First-principles data

Task: estimate the GGA-PBEsol result for GaAlBAs3 (P3m1).
Answer: elastic tensor component C33 196.1 GPa, elastic tensor component C44 44.01 GPa, Poisson's ratio (Voigt–Reuss–Hill average) 0.245, hardness (Vickers, empirical estimate) 7.611 GPa, v_L (polycrystal) 5.649 km s⁻¹ and transverse sound velocity v_t of the polycrystalline aggregate 3.280 km s⁻¹

Q: What does HSE give for CaAg2In (P4/mmm, #123)?
A: The elastic tensor component C33 is 62.53 GPa, the elastic tensor component C44 is 23.38 GPa, the Poisson's ratio (Voigt–Reuss–Hill average) is 0.317, the v_L (polycrystal) is 3.355 km s⁻¹, the transverse sound velocity v_t of the polycrystalline aggregate is 1.736 km s⁻¹ and the Debye temperature from elastic constants is 203.8 K.

Q: What does GGA-PBEsol give for beta-Be3N2?
A: The elastic tensor component C33 is 441.6 GPa, the elastic tensor component C44 is 171.5 GPa, the Poisson's ratio (Voigt–Reuss–Hill average) is 0.177, the v_L (polycrystal) is 13.00 km s⁻¹, the transverse sound velocity v_t of the polycrystalline aggregate is 8.147 km s⁻¹ and the Debye temperature from elastic constants is 1411 K.

Q: What does GGA-PBEsol give for La2Ag2SiGa (P3m1, #156)?
A: The elastic tensor component C33 is 71.41 GPa, the elastic tensor component C44 is 32.94 GPa, the isotropically averaged Drude plasma energy is 2.621 eV, the basal-plane Drude plasma energy ħω_p is 2.805 eV, the c-axis Drude plasma frequency is 2.206 eV and the direction-averaged ρλ is 19.65 10⁻¹⁶ Ω m².

Q: What does HSE give for Hf5Pd (P4/mmm, #123)?
A: The elastic tensor component C33 is 162.4 GPa, the elastic tensor component C44 is 73.67 GPa, the Poisson's ratio (Voigt–Reuss–Hill average) is 0.279, the v_L (polycrystal) is 3.884 km s⁻¹, the transverse sound velocity v_t of the polycrystalline aggregate is 2.149 km s⁻¹ and the Debye temperature from elastic constants is 257.3 K.

Q: What does GGA-PBEsol give for Ta2Nb3TiC6 (P3m1, #156)?
A: The elastic tensor component C33 is 557.4 GPa, the elastic tensor component C44 is 251.2 GPa, the Poisson's ratio (Voigt–Reuss–Hill average) is 0.220, the v_L (polycrystal) is 7.912 km s⁻¹, the transverse sound velocity v_t of the polycrystalline aggregate is 4.738 km s⁻¹ and the Debye temperature from elastic constants is 705.7 K.

Q: What does GGA-PBEsol give for SrMg4Ge3 (P4/mmm, #123)?
A: The elastic tensor component C33 is 100.2 GPa, the elastic tensor component C44 is 40.20 GPa, the Poisson's ratio (Voigt–Reuss–Hill average) is 0.207, the v_L (polycrystal) is 5.215 km s⁻¹, the transverse sound velocity v_t of the polycrystalline aggregate is 3.169 km s⁻¹ and the Debye temperature from elastic constants is 370.1 K.

Task: estimate the GGA-PBEsol result for TiTaGe (P4/nmm).
Answer: elastic tensor component C33 342.9 GPa, elastic tensor component C44 63.50 GPa, Poisson's ratio (Voigt–Reuss–Hill average) 0.323, v_L (polycrystal) 5.121 km s⁻¹, transverse sound velocity v_t of the polycrystalline aggregate 2.621 km s⁻¹ and Debye temperature from elastic constants 348.1 K

Task: estimate the GGA-PBEsol result for TiRh4Al3 (P4/mmm, #123).
Answer: elastic tensor component C33 274.2 GPa, elastic tensor component C44 109.7 GPa, Poisson's ratio (Voigt–Reuss–Hill average) 0.355, v_L (polycrystal) 6.050 km s⁻¹, transverse sound velocity v_t of the polycrystalline aggregate 2.864 km s⁻¹ and Debye temperature from elastic constants 403.1 K

Task: estimate the GGA-PBEsol result for AgMg2GaS4 (I-42m, #121).
Answer: elastic tensor component C33 75.14 GPa, elastic tensor component C44 26.66 GPa, Poisson's ratio (Voigt–Reuss–Hill average) 0.362, v_L (polycrystal) 5.159 km s⁻¹, transverse sound velocity v_t of the polycrystalline aggregate 2.401 km s⁻¹ and Debye temperature from elastic constants 288.6 K

Task: estimate the HISS result for ordered Ba2Mg0.5Zn0.5 (P4/mmm, #123).
Answer: elastic tensor component C33 21.30 GPa, elastic tensor component C44 8.50 GPa, Poisson's ratio (Voigt–Reuss–Hill average) 0.207, v_L (polycrystal) 2.647 km s⁻¹, transverse sound velocity v_t of the polycrystalline aggregate 1.609 km s⁻¹ and Debye temperature from elastic constants 145.6 K

Q: What does HSE give for WPtCd (P4/nmm, #129)?
A: The elastic tensor component C33 is 206.9 GPa, the elastic tensor component C44 is 19.59 GPa, the Poisson's ratio (Voigt–Reuss–Hill average) is 0.358, the v_L (polycrystal) is 3.713 km s⁻¹, the transverse sound velocity v_t of the polycrystalline aggregate is 1.744 km s⁻¹ and the Debye temperature from elastic constants is 228.0 K.

Q: What does GGA-PBEsol give for CuIrS2 (R-3m, #166)?
A: The elastic tensor component C33 is 302.4 GPa, the elastic tensor component C44 is 12.54 GPa, the Poisson's ratio (Voigt–Reuss–Hill average) is 0.385, the v_L (polycrystal) is 4.816 km s⁻¹, the transverse sound velocity v_t of the polycrystalline aggregate is 2.081 km s⁻¹ and the Debye temperature from elastic constants is 266.4 K.

Task: estimate the GGA-PBEsol result for SrCo2In2 (I4/mmm, #139).
Answer: elastic tensor component C33 130.7 GPa, elastic tensor component C44 43.10 GPa, Poisson's ratio (Voigt–Reuss–Hill average) 0.318, v_L (polycrystal) 4.250 km s⁻¹, transverse sound velocity v_t of the polycrystalline aggregate 2.197 km s⁻¹ and Debye temperature from elastic constants 270.5 K

Q: What does GGA-PBEsol give for LaAu2ZnGa2 (P-3m1, #164)?
A: The elastic tensor component C33 is 119.8 GPa, the elastic tensor component C44 is 26.94 GPa, the isotropically averaged Drude plasma energy is 4.966 eV, the basal-plane Drude plasma energy ħω_p is 5.369 eV, the c-axis Drude plasma frequency is 4.042 eV and the direction-averaged ρλ is 13.07 10⁻¹⁶ Ω m².

Q: What does GGA-PBEsol give for BaLaAg2Sn2 (P-3m1, #164)?
A: The elastic tensor component C33 is 57.28 GPa, the elastic tensor component C44 is 22.77 GPa, the isotropically averaged Drude plasma energy is 2.664 eV, the basal-plane Drude plasma energy ħω_p is 2.946 eV, the c-axis Drude plasma frequency is 1.984 eV and the direction-averaged ρλ is 33.53 10⁻¹⁶ Ω m².

Q: What does r²SCAN give for SrCaHg2Sn2 (P3m1, #156)?
A: The elastic tensor component C33 is 51.86 GPa, the elastic tensor component C44 is 35.34 GPa, the Poisson's ratio (Voigt–Reuss–Hill average) is 0.245, the v_L (polycrystal) is 3.265 km s⁻¹, the transverse sound velocity v_t of the polycrystalline aggregate is 1.897 km s⁻¹ and the Debye temperature from elastic constants is 206.9 K.

Task: estimate the DFT-LDA result for Sc2AuIn (P4/mmm, #123).
Answer: elastic tensor component C33 115.9 GPa, elastic tensor component C44 61.81 GPa, Poisson's ratio (Voigt–Reuss–Hill average) 0.329, v_L (polycrystal) 4.254 km s⁻¹, transverse sound velocity v_t of the polycrystalline aggregate 2.147 km s⁻¹ and Debye temperature from elastic constants 266.2 K

Q: What does GGA-PBEsol give for GaAlO3 (R3c)?
A: The elastic tensor component C33 is 391.9 GPa, the elastic tensor component C44 is 109.1 GPa, the Poisson's ratio (Voigt–Reuss–Hill average) is 0.273, the v_L (polycrystal) is 8.640 km s⁻¹, the transverse sound velocity v_t of the polycrystalline aggregate is 4.828 km s⁻¹ and the Debye temperature from elastic constants is 766.1 K.

Task: estimate the GGA-PBEsol result for CsTlHfF6 (P312, #149).
Answer: elastic tensor component C33 12.50 GPa, elastic tensor component C44 6.67 GPa, Poisson's ratio (Voigt–Reuss–Hill average) 0.345, v_L (polycrystal) 2.150 km s⁻¹, transverse sound velocity v_t of the polycrystalline aggregate 1.045 km s⁻¹ and Debye temperature from elastic constants 121.8 K

Task: estimate the GGA-PBEsol result for BSi2P (I-42d).
Answer: elastic tensor component C33 219.3 GPa, elastic tensor component C44 115.9 GPa, Poisson's ratio (Voigt–Reuss–Hill average) 0.191, hardness (Vickers, empirical estimate) 14.55 GPa, v_L (polycrystal) 9.678 km s⁻¹ and transverse sound velocity v_t of the polycrystalline aggregate 5.984 km s⁻¹

Q: What does GGA-PBEsol give for LaScPt2Ge2 (P-3m1, #164)?
A: The elastic tensor component C33 is 161.0 GPa, the elastic tensor component C44 is 47.36 GPa, the isotropically averaged Drude plasma energy is 4.066 eV, the basal-plane Drude plasma energy ħω_p is 4.196 eV, the c-axis Drude plasma frequency is 3.791 eV and the direction-averaged ρλ is 18.55 10⁻¹⁶ Ω m².

Task: estimate the rev-vdW-DF2 result for YGaSe3 (P3m1, #156).
Answer: elastic tensor component C33 41.83 GPa, elastic tensor component C44 13.91 GPa and Poisson's ratio (Voigt–Reuss–Hill average) 0.266

Q: What does GGA-PBEsol give for CaScAg2Pb2 (P-3m1, #164)?
A: The elastic tensor component C33 is 57.55 GPa, the elastic tensor component C44 is 23.20 GPa, the Poisson's ratio (Voigt–Reuss–Hill average) is 0.310, the v_L (polycrystal) is 3.175 km s⁻¹, the transverse sound velocity v_t of the polycrystalline aggregate is 1.666 km s⁻¹ and the Debye temperature from elastic constants is 193.6 K.

Q: What does GGA-PBEsol give for Ti2RuPtGa2 (P-6m2, #187)?
A: The elastic tensor component C33 is 278.2 GPa, the elastic tensor component C44 is 25.51 GPa, the isotropically averaged Drude plasma energy is 4.541 eV, the basal-plane Drude plasma energy ħω_p is 4.277 eV, the c-axis Drude plasma frequency is 5.026 eV and the direction-averaged ρλ is 11.16 10⁻¹⁶ Ω m².

Q: What does GGA-PBEsol give for Y4RuNi3 (P4/mmm, #123)?
A: The elastic tensor component C33 is 160.8 GPa, the elastic tensor component C44 is 37.48 GPa, the Poisson's ratio (Voigt–Reuss–Hill average) is 0.312, the v_L (polycrystal) is 4.716 km s⁻¹, the transverse sound velocity v_t of the polycrystalline aggregate is 2.463 km s⁻¹ and the Debye temperature from elastic constants is 309.4 K.

Q: What does GGA-PBEsol give for BaRuNiGe2 (I-4m2)?
A: The elastic tensor component C33 is 69.35 GPa, the elastic tensor component C44 is 52.36 GPa, the isotropically averaged Drude plasma energy is 2.997 eV, the basal-plane Drude plasma energy ħω_p is 2.634 eV, the c-axis Drude plasma frequency is 3.616 eV and the direction-averaged ρλ is 26.31 10⁻¹⁶ Ω m².

Task: estimate the HSE result for TiNi2Si2 (I4/mmm, #139).
Answer: elastic tensor component C33 307.4 GPa, elastic tensor component C44 74.76 GPa, Poisson's ratio (Voigt–Reuss–Hill average) 0.351, v_L (polycrystal) 6.726 km s⁻¹, transverse sound velocity v_t of the polycrystalline aggregate 3.220 km s⁻¹ and Debye temperature from elastic constants 463.0 K

Task: estimate the GGA-PBEsol result for ordered MgSe0.5Te0.5 (I-42d, #122).
Answer: elastic tensor component C33 51.70 GPa, elastic tensor component C44 19.37 GPa, Poisson's ratio (Voigt–Reuss–Hill average) 0.357, v_L (polycrystal) 4.074 km s⁻¹, transverse sound velocity v_t of the polycrystalline aggregate 1.919 km s⁻¹ and Debye temperature from elastic constants 208.0 K

Task: estimate the GGA-PBEsol result for La2RhPd (P4/mmm, #123).
Answer: elastic tensor component C33 120.9 GPa, elastic tensor component C44 10.55 GPa, isotropically averaged Drude plasma energy 4.716 eV, basal-plane Drude plasma energy ħω_p 4.848 eV, c-axis Drude plasma frequency 4.440 eV and direction-averaged ρλ 12.89 10⁻¹⁶ Ω m²

Q: What does DFT-LDA give for BaPbCl4 (P4/mmm)?
A: The elastic tensor component C33 is 73.64 GPa, the elastic tensor component C44 is 9.37 GPa, the Poisson's ratio (Voigt–Reuss–Hill average) is 0.360, the v_L (polycrystal) is 3.625 km s⁻¹, the transverse sound velocity v_t of the polycrystalline aggregate is 1.694 km s⁻¹ and the Debye temperature from elastic constants is 186.5 K.

Task: estimate the HSE result for Y3PtNi2 (P4/mmm, #123).
Answer: elastic tensor component C33 168.5 GPa, elastic tensor component C44 31.55 GPa, Poisson's ratio (Voigt–Reuss–Hill average) 0.317, v_L (polycrystal) 4.275 km s⁻¹, transverse sound velocity v_t of the polycrystalline aggregate 2.214 km s⁻¹ and Debye temperature from elastic constants 272.1 K